First-principles data

[PBEsol] Ta4Mo in R-3m: incompressibility = 221 GPa
[PET-MAD-S 1.6 (machine-learned potential)] CsMgBeI5 in P1: incompressibility = 8 GPa